Relaxed structures from a DFT study of the ligand transfer F* + Zn(acac)2 → acac* + ZnF(acac), which hands acac to a top Si atom (originally bonded to 3 O and 1 F) on α-cristobalite SiO2(101) with 4.9 F per nm²

They can include metastable forms and reference structures, such as a clean host or a free molecule. Learned potentials proposed many of the starting structures, and made any amorphous part.

A slab (C10F8H22O60Si32Zn), relaxed in r2SCAN+rVV10 with the first 40 atoms held:
133
Lattice="12.8567 0 0 -2.0524 12.6918 0 0 0 27.5" pbc="T T F"
H 7.08 2.814 6
H 3.353 5.987 6
H -0.375 9.16 6
H 8.755 12.333 6
H 1.73 0.184 6.474
H 10.859 3.357 6.474
H 7.132 6.53 6.474
H 3.405 9.703 6.474
O 5.86 1.102 7.332
O 2.133 4.275 7.332
O 11.262 7.448 7.332
O 7.535 10.621 7.332
Si 6.589 2.542 7.355
Si 2.862 5.715 7.355
Si -0.866 8.888 7.355
Si 8.264 12.061 7.355
Si 2.254 0.295 7.843
O 9.267 0.518 7.773
Si 11.383 3.467 7.843
O 5.539 3.691 7.773
Si 7.656 6.64 7.843
O 1.812 6.864 7.773
Si 3.929 9.813 7.843
O 10.941 10.037 7.773
O 0 2.816 7.898
O 9.129 5.989 7.898
O 5.402 9.162 7.898
O 1.675 12.335 7.898
Si 5.232 0.017 8.345
O 2.383 1.84 8.29
Si 1.505 3.19 8.345
O 11.512 5.013 8.29
Si 10.634 6.363 8.345
O 7.785 8.186 8.29
Si 6.907 9.536 8.345
O 4.058 11.358 8.29
O 7.806 2.577 8.414
O 4.078 5.75 8.414
O 0.351 8.923 8.414
O 9.481 12.096 8.414
Si 9.104 1.719 8.846
Si 5.376 4.892 8.845
Si 1.649 8.064 8.844
Si 10.78 11.239 8.845
O 10.407 2.675 8.865
O 6.68 5.847 8.866
O 2.953 9.019 8.866
O -0.773 12.192 8.865
O 5.276 0.641 9.832
O 1.533 3.827 9.832
O 10.65 6.993 9.833
O 6.934 10.155 9.838
O 8.911 1.125 10.333
O 5.17 4.299 10.329
O 1.442 7.468 10.328
O 10.583 10.654 10.335
Si 4.701 0.363 11.312
O 0.223 2.097 11.264
Si 0.972 3.53 11.319
O 9.351 5.282 11.321
Si 10.095 6.716 11.322
O 5.626 8.447 11.327
Si 6.369 9.882 11.323
O 1.909 11.617 11.3
O 3.654 1.523 11.694
O 9.052 7.874 11.741
O 5.322 11.043 11.72
Si 9.506 1.279 11.829
Si 5.769 4.442 11.823
O -0.07 4.685 11.751
Si 2.044 7.618 11.82
Si -1.676 10.811 11.83
O 10.977 0.624 11.92
O 7.241 3.785 11.894
O 3.513 6.953 11.898
O -0.208 10.145 11.916
O 9.64 2.832 12.249
O 2.193 9.171 12.236
Si 12.492 1.011 12.301
Si 8.747 4.167 12.314
O 5.913 5.994 12.25
Si 5.02 7.329 12.316
Si 1.309 10.512 12.307
O -1.532 12.362 12.255
O 5.903 0.4 12.389
O 2.179 3.542 12.388
O 11.314 6.753 12.375
O 7.576 9.924 12.393
O 8.511 0.499 12.826
Si 3.491 2.701 12.789
O 4.782 3.663 12.825
Si -0.245 5.899 12.801
O 1.056 6.848 12.83
Si 8.89 9.086 12.795
O 10.187 10.032 12.826
Si 5.16 12.245 12.786
F 12.573 1.655 13.731
F 8.777 4.738 13.778
F 5.054 7.895 13.784
F 1.377 11.086 13.769
F 3.351 2.056 14.206
F -0.471 5.351 14.248
F 8.695 8.513 14.243
F 4.959 11.643 14.22
H 2.439 5.413 14.512
H -0.75 10.643 15.129
H 3.866 4.727 15.296
H 8.871 1.54 15.457
C 2.911 5.232 15.476
O 1.354 3.478 15.664
H 10.571 9.916 15.683
H 8.779 11.355 15.753
H 6.771 12.483 15.806
C -1.527 10.665 15.896
C 9.381 12.24 15.91
H 3.126 6.179 15.97
C 10.77 12.055 16
C 9.242 0.747 16.109
C 10.743 0.757 16.108
O 0.829 0.277 16.196
O 11.273 1.893 16.324
C 2.044 4.33 16.313
Zn 0.322 2.113 16.551
H -1.033 10.422 16.839
H 8.897 0.985 17.119
C 2.094 4.471 17.705
H 2.718 5.265 18.091
O 0.683 2.676 18.374
C 1.434 3.665 18.645
C 1.606 3.956 20.108
H 2.256 4.809 20.295
H 0.625 4.141 20.549
H 2.013 3.072 20.602

A slab (C10F8H22O60Si32Zn), relaxed in r2SCAN+rVV10 with the first 40 atoms held:
133
Lattice="12.8567 0 0 -2.0524 12.6918 0 0 0 27.5" pbc="T T F"
H 7.08 2.814 6
H 3.353 5.987 6
H -0.375 9.16 6
H 8.755 12.333 6
H 1.73 0.184 6.474
H 10.859 3.357 6.474
H 7.132 6.53 6.474
H 3.405 9.703 6.474
O 5.86 1.102 7.332
O 2.133 4.275 7.332
O 11.262 7.448 7.332
O 7.535 10.621 7.332
Si 6.589 2.542 7.355
Si 2.862 5.715 7.355
Si -0.866 8.888 7.355
Si 8.264 12.061 7.355
Si 2.254 0.295 7.843
O 9.267 0.518 7.773
Si 11.383 3.467 7.843
O 5.539 3.691 7.773
Si 7.656 6.64 7.843
O 1.812 6.864 7.773
Si 3.929 9.813 7.843
O 10.941 10.037 7.773
O 0 2.816 7.898
O 9.129 5.989 7.898
O 5.402 9.162 7.898
O 1.675 12.335 7.898
Si 5.232 0.017 8.345
O 2.383 1.84 8.29
Si 1.505 3.19 8.345
O 11.512 5.013 8.29
Si 10.634 6.363 8.345
O 7.785 8.186 8.29
Si 6.907 9.536 8.345
O 4.058 11.358 8.29
O 7.806 2.577 8.414
O 4.078 5.75 8.414
O 0.351 8.923 8.414
O 9.481 12.096 8.414
Si 9.105 1.719 8.845
Si 5.376 4.892 8.845
Si 1.649 8.065 8.844
Si 10.779 11.238 8.845
O 10.407 2.676 8.864
O 6.68 5.847 8.865
O 2.953 9.019 8.866
O -0.774 12.191 8.865
O 5.278 0.643 9.832
O 1.534 3.828 9.832
O 10.656 6.996 9.832
O 6.929 10.154 9.839
O 8.917 1.126 10.333
O 5.17 4.3 10.33
O 1.444 7.472 10.329
O 10.575 10.645 10.331
Si 4.69 0.375 11.308
O 0.189 2.12 11.259
Si 0.959 3.542 11.314
O 9.316 5.307 11.307
Si 10.081 6.73 11.315
O 5.604 8.471 11.344
Si 6.362 9.899 11.328
O 1.886 11.635 11.292
O 3.65 1.546 11.679
O -0.072 4.711 11.734
O 9.051 7.904 11.719
O 5.33 11.074 11.721
Si 9.499 1.303 11.832
Si 5.756 4.455 11.829
Si 2.035 7.634 11.825
Si -1.683 10.816 11.825
O 7.226 3.794 11.916
O 3.499 6.964 11.919
O -0.218 10.146 11.914
O 10.963 0.635 11.954
O 9.641 2.862 12.225
O 5.905 6.011 12.241
O 2.187 9.19 12.231
O -1.532 12.374 12.214
Si 12.489 1.019 12.296
Si 8.736 4.187 12.31
Si 5.009 7.343 12.327
Si 1.296 10.526 12.299
O 5.881 0.404 12.397
O 2.155 3.541 12.396
O 11.288 6.753 12.383
O 7.569 9.937 12.399
O 8.487 0.547 12.829
Si 3.478 2.711 12.788
O 4.756 3.691 12.829
Si -0.257 5.915 12.794
O 1.033 6.877 12.831
Si 8.887 9.1 12.792
O 10.178 10.054 12.834
Si 5.152 12.27 12.792
F -0.246 1.63 13.736
F 8.79 4.761 13.771
F 5.052 7.895 13.799
F 1.363 11.106 13.759
F 3.344 2.052 14.197
F -0.469 5.346 14.236
F 8.698 8.496 14.228
F 4.969 11.666 14.227
H 2.344 5.209 14.453
H 8.059 12.096 14.475
C 2.63 5.211 15.503
C 8.215 11.831 15.525
H 3.619 4.749 15.578
H 8.182 10.747 15.619
O 1.243 3.325 15.726
H 2.704 6.236 15.865
H 10.469 10.516 15.858
C 9.525 12.411 15.979
C 10.635 11.561 16.082
H 7.397 12.28 16.088
O 11.562 0.971 16.219
H -0.183 9.91 16.231
C 1.66 4.381 16.302
H 1.053 11.196 16.31
C -0.937 11.922 16.525
Zn 0.303 1.94 16.699
C 0.099 10.849 16.703
O 1.489 0.405 16.83
C 1.327 4.803 17.595
H 0.233 10.675 17.774
H 1.736 5.748 17.921
O 0.006 2.96 18.32
C 0.527 4.104 18.512
C 0.242 4.719 19.851
H 12.018 4.806 19.977
H 0.702 5.697 19.972
H 0.599 4.048 20.635

A slab (C10F8H22O60Si32Zn), relaxed in r2SCAN+rVV10 with the first 40 atoms held:
133
Lattice="12.8567 0 0 -2.0524 12.6918 0 0 0 27.5" pbc="T T F"
H 7.08 2.814 6
H 3.353 5.987 6
H -0.375 9.16 6
H 8.755 12.333 6
H 1.73 0.184 6.474
H 10.859 3.357 6.474
H 7.132 6.53 6.474
H 3.405 9.703 6.474
O 5.86 1.102 7.332
O 2.133 4.275 7.332
O 11.262 7.448 7.332
O 7.535 10.621 7.332
Si 6.589 2.542 7.355
Si 2.862 5.715 7.355
Si -0.866 8.888 7.355
Si 8.264 12.061 7.355
Si 2.254 0.295 7.843
O 9.267 0.518 7.773
Si 11.383 3.467 7.843
O 5.539 3.691 7.773
Si 7.656 6.64 7.843
O 1.812 6.864 7.773
Si 3.929 9.813 7.843
O 10.941 10.037 7.773
O 0 2.816 7.898
O 9.129 5.989 7.898
O 5.402 9.162 7.898
O 1.675 12.335 7.898
Si 5.232 0.017 8.345
O 2.383 1.84 8.29
Si 1.505 3.19 8.345
O 11.512 5.013 8.29
Si 10.634 6.363 8.345
O 7.785 8.186 8.29
Si 6.907 9.536 8.345
O 4.058 11.358 8.29
O 7.806 2.577 8.414
O 4.078 5.75 8.414
O 0.351 8.923 8.414
O 9.481 12.096 8.414
Si 9.104 1.72 8.843
Si 1.65 8.064 8.846
Si 10.778 11.238 8.844
O 10.409 2.673 8.866
Si 5.377 4.891 8.85
O 6.681 5.846 8.864
O 2.952 9.022 8.865
O -0.774 12.192 8.866
O 5.261 0.642 9.835
O 1.524 3.823 9.83
O 10.664 6.995 9.833
O 6.935 10.17 9.832
O 8.897 1.128 10.328
O 5.181 4.306 10.341
O 1.461 7.464 10.33
O 10.572 10.643 10.328
Si 4.694 0.372 11.32
O 0.238 2.108 11.323
Si 0.97 3.55 11.319
O 9.366 5.26 11.28
Si 10.096 6.703 11.314
O 5.628 8.428 11.269
Si 6.363 9.867 11.309
O 1.886 11.635 11.315
O 3.653 1.533 11.721
O -0.081 4.701 11.73
O 9.043 7.854 11.728
O 5.305 11.012 11.729
Si 9.502 1.268 11.82
Si 5.776 4.453 11.843
Si 2.05 7.625 11.829
Si -1.69 10.792 11.824
O 10.978 0.62 11.887
O 7.249 3.797 11.916
O 3.519 6.973 11.938
O -0.219 10.131 11.905
O 2.19 9.187 12.224
O -1.54 12.344 12.245
Si 12.484 0.993 12.31
O 9.632 2.817 12.261
Si 8.764 4.171 12.307
O 5.916 6.004 12.262
Si 5.038 7.346 12.313
Si 1.29 10.515 12.305
O 5.909 0.394 12.385
O 2.19 3.601 12.369
O 11.296 6.741 12.39
O 7.566 9.901 12.384
O 8.526 0.458 12.812
Si 3.48 2.736 12.787
O 4.791 3.66 12.837
Si -0.246 5.905 12.796
O 1.042 6.865 12.824
Si 8.878 9.06 12.79
O 10.173 10.015 12.823
Si 5.159 12.226 12.783
F 8.853 4.788 13.749
F 5.146 7.989 13.744
F 12.518 1.557 13.777
F 1.341 11.077 13.775
F 3.226 2.127 14.207
H 7.281 2.35 14.218
F -0.442 5.317 14.234
F 8.682 8.478 14.23
F 4.953 11.646 14.227
H 3.06 8.951 14.769
H 1.623 8.025 15.204
C 7.396 2.316 15.305
H 7.593 1.289 15.603
H 8.243 2.954 15.561
C 2.49 8.548 15.609
O 5.965 4.121 15.752
O 3.515 6.439 15.788
C 6.141 2.867 15.918
H 2.168 9.381 16.23
C 3.358 7.575 16.353
H 5.562 0.945 16.591
C 5.267 1.985 16.561
Zn 4.52 5.036 16.647
H 2.248 1.126 16.889
C 3.998 2.301 17.071
O 3.498 3.468 17.139
H 3.616 0.231 17.585
C 3.11 1.194 17.558
C 3.931 7.987 17.562
H 3.699 8.992 17.887
O 5.148 6.038 18.179
C 4.784 7.238 18.387
H 2.727 1.444 18.548
H 6.426 7.832 19.595
C 5.335 7.867 19.634
H 5.009 8.895 19.767
H 5.03 7.272 20.496

A slab (C5F7H15O58Si32), relaxed in r2SCAN+rVV10 with the first 40 atoms held:
117
Lattice="12.8567 0 0 -2.0524 12.6918 0 0 0 27.5" pbc="T T F"
H 7.08 2.814 6
H 3.353 5.987 6
H -0.375 9.16 6
H 8.755 12.333 6
H 1.73 0.184 6.474
H 10.859 3.357 6.474
H 7.132 6.53 6.474
H 3.405 9.703 6.474
O 5.86 1.102 7.332
O 2.133 4.275 7.332
O 11.262 7.448 7.332
O 7.535 10.621 7.332
Si 6.589 2.542 7.355
Si 2.862 5.715 7.355
Si -0.866 8.888 7.355
Si 8.264 12.061 7.355
Si 2.254 0.295 7.843
O 9.267 0.518 7.773
Si 11.383 3.467 7.843
O 5.539 3.691 7.773
Si 7.656 6.64 7.843
O 1.812 6.864 7.773
Si 3.929 9.813 7.843
O 10.941 10.037 7.773
O 0 2.816 7.898
O 9.129 5.989 7.898
O 5.402 9.162 7.898
O 1.675 12.335 7.898
Si 5.232 0.017 8.345
O 2.383 1.84 8.29
Si 1.505 3.19 8.345
O 11.512 5.013 8.29
Si 10.634 6.363 8.345
O 7.785 8.186 8.29
Si 6.907 9.536 8.345
O 4.058 11.358 8.29
O 7.806 2.577 8.414
O 4.078 5.75 8.414
O 0.351 8.923 8.414
O 9.481 12.096 8.414
Si 9.104 1.719 8.845
Si 5.375 4.89 8.846
Si 1.65 8.064 8.841
Si 10.78 11.238 8.842
O 10.406 2.676 8.866
O 6.68 5.848 8.865
O 2.954 9.019 8.867
O -0.775 12.193 8.867
O 5.237 0.656 9.829
O 1.537 3.829 9.824
O 10.683 7.008 9.829
O 6.932 10.149 9.841
O 8.923 1.114 10.33
O 5.172 4.29 10.323
O 1.451 7.464 10.327
O 10.582 10.641 10.33
Si 4.693 0.455 11.346
O 0.241 2.099 11.296
Si 1.024 3.518 11.318
Si 10.196 6.716 11.336
Si 6.429 9.854 11.346
O 9.53 5.25 11.353
O 5.762 8.384 11.383
O 1.922 11.683 11.368
O 7.372 3.793 11.715
O -0.018 4.685 11.749
Si 9.547 1.237 11.815
O 3.692 1.611 11.787
Si 5.857 4.352 11.785
O 3.587 6.962 11.816
Si 2.12 7.625 11.789
O 9.123 7.835 11.785
O -0.155 10.12 11.846
Si -1.624 10.781 11.802
O 5.357 10.976 11.783
O 11.018 0.57 11.878
O 2.257 9.183 12.191
O -1.478 12.333 12.236
O 5.971 0.414 12.347
Si 12.524 0.969 12.278
O 9.716 2.783 12.258
Si 8.836 4.129 12.271
O 5.942 5.9 12.272
Si 5.089 7.255 12.315
Si 1.347 10.509 12.286
O 2.222 3.537 12.368
O 11.436 6.799 12.368
O 7.677 9.937 12.369
O 8.572 0.449 12.823
O 5.037 3.431 12.789
Si -0.139 5.914 12.778
O 1.176 6.839 12.838
Si 8.962 9.075 12.805
O 10.276 10.003 12.84
Si 5.187 12.235 12.783
Si 3.541 2.799 12.996
F 8.766 4.67 13.749
F 12.571 1.523 13.759
F 5.061 7.792 13.798
F 1.344 10.976 13.795
O 3.206 1.597 14.161
F -0.35 5.357 14.239
F 4.957 11.695 14.242
F 8.739 8.529 14.26
O 3.412 4.111 14.36
H -0.534 12.503 15.038
C 2.501 1.662 15.271
C 2.728 4.058 15.424
H 1.717 5.882 15.662
C 2.095 0.339 15.8
C 2.192 2.845 15.894
H 0.933 12.426 15.986
H 3.425 5.951 16.081
C 2.528 5.338 16.156
H 1.508 0.434 16.709
H 1.602 2.829 16.798
H 2.252 5.18 17.196

A slab (C10F8H22O60Si32Zn), relaxed in r2SCAN+rVV10 with the first 40 atoms held:
133
Lattice="12.8567 0 0 -2.0524 12.6918 0 0 0 27.5" pbc="T T F"
H 7.08 2.814 6
H 3.353 5.987 6
H -0.375 9.16 6
H 8.755 12.333 6
H 1.73 0.184 6.474
H 10.859 3.357 6.474
H 7.132 6.53 6.474
H 3.405 9.703 6.474
O 5.86 1.102 7.332
O 2.133 4.275 7.332
O 11.262 7.448 7.332
O 7.535 10.621 7.332
Si 6.589 2.542 7.355
Si 2.862 5.715 7.355
Si -0.866 8.888 7.355
Si 8.264 12.061 7.355
Si 2.254 0.295 7.843
O 9.267 0.518 7.773
Si 11.383 3.467 7.843
O 5.539 3.691 7.773
Si 7.656 6.64 7.843
O 1.812 6.864 7.773
Si 3.929 9.813 7.843
O 10.941 10.037 7.773
O 0 2.816 7.898
O 9.129 5.989 7.898
O 5.402 9.162 7.898
O 1.675 12.335 7.898
Si 5.232 0.017 8.345
O 2.383 1.84 8.29
Si 1.505 3.19 8.345
O 11.512 5.013 8.29
Si 10.634 6.363 8.345
O 7.785 8.186 8.29
Si 6.907 9.536 8.345
O 4.058 11.358 8.29
O 7.806 2.577 8.414
O 4.078 5.75 8.414
O 0.351 8.923 8.414
O 9.481 12.096 8.414
Si 9.104 1.719 8.846
Si 5.376 4.892 8.845
Si 1.649 8.064 8.844
Si 10.78 11.239 8.846
O 10.407 2.675 8.865
O 6.68 5.847 8.866
O 2.953 9.018 8.866
O -0.773 12.192 8.865
O 5.277 0.638 9.834
O 1.535 3.828 9.832
O 10.65 6.992 9.834
O 6.932 10.154 9.838
O 8.91 1.127 10.333
O 5.168 4.299 10.328
O 1.441 7.467 10.327
O 10.583 10.656 10.336
Si 4.7 0.355 11.312
O 0.224 2.09 11.25
Si 0.972 3.524 11.316
O 9.352 5.274 11.319
Si 10.096 6.71 11.322
O 5.627 8.437 11.321
Si 6.366 9.875 11.322
O 1.908 11.609 11.295
O 3.652 1.514 11.695
O 9.051 7.865 11.743
O 5.317 11.031 11.724
Si 9.504 1.275 11.831
Si 5.767 4.437 11.823
O -0.072 4.675 11.752
Si 2.042 7.613 11.82
Si -1.678 10.809 11.833
O 10.976 0.623 11.921
O 7.239 3.781 11.891
O 3.511 6.949 11.897
O -0.211 10.144 11.92
O 2.188 9.166 12.239
Si 12.492 1.012 12.296
O 9.635 2.827 12.26
Si 8.744 4.163 12.314
O 5.909 5.988 12.256
Si 5.018 7.324 12.315
Si 1.308 10.509 12.307
O -1.535 12.359 12.262
O 5.9 0.39 12.391
O 2.176 3.531 12.389
O 11.315 6.745 12.374
O 7.573 9.916 12.392
O 8.509 0.489 12.822
Si 3.489 2.693 12.789
O 4.781 3.655 12.823
Si -0.245 5.89 12.801
O 1.056 6.838 12.828
Si 8.888 9.079 12.795
O 10.182 10.027 12.825
Si 5.158 12.236 12.787
F 12.579 1.672 13.719
F 8.769 4.741 13.776
F 5.052 7.896 13.78
F 1.379 11.088 13.766
F 3.353 2.048 14.206
F -0.473 5.344 14.248
F 8.692 8.508 14.243
F 4.964 11.639 14.225
H 2.49 5.476 14.506
H -0.779 10.698 15.137
H 3.925 4.765 15.251
H 8.928 1.74 15.445
C 2.98 5.278 15.458
H 10.512 9.997 15.639
O 1.415 3.532 15.655
H 6.768 12.675 15.747
H 8.744 11.479 15.75
C -1.575 10.724 15.884
C 9.37 12.349 15.908
H 3.215 6.215 15.96
C 10.754 12.127 15.996
C 9.263 0.918 16.08
C 10.764 0.884 16.1
O 0.835 0.328 16.189
O 11.324 2.004 16.324
C 2.119 4.376 16.301
Zn 0.377 2.174 16.547
H -1.114 10.453 16.837
H 8.909 1.138 17.091
C 2.186 4.508 17.693
H 2.819 5.295 18.077
O 0.773 2.717 18.37
C 1.533 3.7 18.637
C 1.725 3.983 20.099
H 2.376 4.834 20.283
H 2.141 3.096 20.581
H 0.75 4.162 20.555

A slab (C10F8H22O60Si32Zn), relaxed in r2SCAN+rVV10 with the first 40 atoms held:
133
Lattice="12.8567 0 0 -2.0524 12.6918 0 0 0 27.5" pbc="T T F"
H 7.08 2.814 6
H 3.353 5.987 6
H -0.375 9.16 6
H 8.755 12.333 6
H 1.73 0.184 6.474
H 10.859 3.357 6.474
H 7.132 6.53 6.474
H 3.405 9.703 6.474
O 5.86 1.102 7.332
O 2.133 4.275 7.332
O 11.262 7.448 7.332
O 7.535 10.621 7.332
Si 6.589 2.542 7.355
Si 2.862 5.715 7.355
Si -0.866 8.888 7.355
Si 8.264 12.061 7.355
Si 2.254 0.295 7.843
O 9.267 0.518 7.773
Si 11.383 3.467 7.843
O 5.539 3.691 7.773
Si 7.656 6.64 7.843
O 1.812 6.864 7.773
Si 3.929 9.813 7.843
O 10.941 10.037 7.773
O 0 2.816 7.898
O 9.129 5.989 7.898
O 5.402 9.162 7.898
O 1.675 12.335 7.898
Si 5.232 0.017 8.345
O 2.383 1.84 8.29
Si 1.505 3.19 8.345
O 11.512 5.013 8.29
Si 10.634 6.363 8.345
O 7.785 8.186 8.29
Si 6.907 9.536 8.345
O 4.058 11.358 8.29
O 7.806 2.577 8.414
O 4.078 5.75 8.414
O 0.351 8.923 8.414
O 9.481 12.096 8.414
Si 9.103 1.719 8.845
Si 5.375 4.891 8.849
Si 1.649 8.065 8.842
Si 10.779 11.238 8.845
O 10.407 2.673 8.865
O 6.68 5.846 8.865
O 2.953 9.019 8.866
O -0.773 12.191 8.865
O 5.287 0.64 9.831
O 1.545 3.827 9.832
O 10.655 6.983 9.838
O 6.931 10.163 9.836
O 8.895 1.124 10.329
O 5.168 4.305 10.337
O 1.438 7.472 10.325
O 10.575 10.649 10.333
O 0.199 2.104 11.23
Si 4.696 0.372 11.305
Si 0.963 3.529 11.309
O 9.315 5.288 11.314
Si 10.086 6.709 11.324
O 5.628 8.447 11.31
Si 6.367 9.886 11.321
O 1.891 11.632 11.292
O 3.658 1.547 11.663
O -0.073 4.692 11.729
O 9.059 7.884 11.733
O 5.32 11.042 11.733
Si 9.488 1.284 11.825
Si 5.744 4.446 11.843
Si 2.033 7.632 11.817
Si -1.685 10.816 11.827
O 10.958 0.624 11.91
O 7.215 3.787 11.929
O 3.504 6.973 11.899
O -0.217 10.152 11.914
O 9.624 2.839 12.237
O 2.183 9.185 12.232
O -1.545 12.371 12.235
Si 12.475 1.019 12.272
Si 8.728 4.171 12.318
O 5.89 6 12.267
Si 5.014 7.345 12.312
Si 1.298 10.526 12.299
O 5.888 0.394 12.394
O 2.143 3.519 12.407
O 11.291 6.723 12.394
O 7.576 9.925 12.391
O 8.498 0.508 12.83
Si 3.47 2.691 12.792
O 4.744 3.675 12.841
Si -0.246 5.892 12.796
O 1.037 6.864 12.819
Si 8.89 9.088 12.795
O 10.183 10.043 12.835
Si 5.15 12.248 12.795
F 12.553 1.661 13.702
F 8.789 4.746 13.779
F 5.059 7.941 13.767
F 1.369 11.1 13.762
F 3.321 1.972 14.172
F -0.429 5.315 14.239
F 8.694 8.504 14.237
F 4.951 11.658 14.234
H 2.868 5.725 14.295
H 9.087 12.611 15.102
C 3.088 5.984 15.329
H 4.154 5.806 15.5
H 2.895 7.041 15.503
H 9.813 11.042 15.559
O 2.086 3.915 15.799
C 9.621 12.063 15.881
H -0.798 11.052 16.032
C 0.075 0.112 16.244
C 2.304 5.087 16.246
H 2.444 12.068 16.156
C -0.766 12.1 16.294
O -0.084 1.348 16.509
H 1.416 10.668 16.529
C 0.47 12.61 16.727
C 1.655 11.691 16.81
H 8.963 12.042 16.753
Zn 1.396 2.502 16.939
O 2.743 1.117 17.086
C 1.924 5.578 17.501
H 2.153 6.614 17.71
H 2.046 11.713 17.828
O 1.009 3.607 18.474
C 1.303 4.844 18.523
C 0.941 5.536 19.805
H 1.256 6.577 19.825
H -0.142 5.484 19.938
H 1.389 4.999 20.642
